| Crystal | Case | Theory | Remark | d(C–H) at the transition state for the bond being cleaved [Å] | ν‡ (magnitude of the imaginary frequency, fixed slab) [cm^-1] | Q_ads^TS (Bader, net) [e] | E_ZPE(TS) − E_ZPE(IS) [eV] |
|---|---|---|---|---|---|---|---|
| cleavage of hydrogen from surface-bound CH₂CHCHCH, with CHCHCHCH and H both staying adsorbed, on C54-TiSi₂(111) terminated by silicon | - | rev-vdW-DF2 | the surface itself rearranges | 1.50 | 713 | -2.03 | -0.15 |
| the reaction Ru(C2H5)Cp(CO)2* → Ru(cyclo[CCHCHCHCH])(C2H5)(CO)2* + H* on Ru(0001) precovered with 1.9 (Cp) per nm² | 1.59 nm² cell | rev-vdW-DF2 | - | 1.48 | 831 | -1.34 | -0.16 |
| dissociation of adsorbed CH₂CCHCH into adsorbed CHCHCCH and H on Rh(111) | - | rev-vdW-DF2 | - | 1.55 | 820 | -0.43 | -0.13 |
| surface decomposition of CH₃C* to CH₂C* + H* on the Al termination of θ-CuAl₂(001) | - | rev-vdW-DF2 | the surface itself rearranges | 1.88 | 467 | -2.27 | -0.19 |